DFT results

Al(111) (clean surface), surface Al atom (bonded to 6 Al, and to Cl of the adsorbate; 0.3 Å above the adsorbate-free surface's top heavy atom; one of 4 alike) beside intact adsorbed MoCl5, surface coverage 0.91 nm⁻² by PBEsol ΔSCF on r2SCAN+rVV10 geometries (remark: its lab check passed, but had no case like this; may be in another magnetic state) → Al 2p3/2 binding energy (referenced to the Fermi level, calibrated to one measured line) 72.99 eV, Al 2p3/2 binding energy shift relative to the substrate peak 0.34 eV